When Ce-substituted ZrO2 (monoclinic, P21/c) with a Ce cation fraction of 6.25% (in-plane lattice fixed to the polar phase's (111) plane at +1% biaxial strain, most stable orientation of this phase, one Zr30Ce2O64 special quasirandom structure) is calculated with DFT (PBEsol) (remark: not checked against measurements), the mean static permittivity (at fixed strain) is 23.2, the static permittivity normal to the film (at fixed strain, with its long axis at about 55° to the film's normal, its twofold axis at about 55° to the film's normal and the normal within its obtuse angle) is 24.4, the mean optical permittivity is 5.67, the lowest principal static permittivity (at fixed strain) is 20.6, the middle principal static permittivity (at fixed strain) is 23.8 and the highest principal static permittivity (at fixed strain) is 25.4.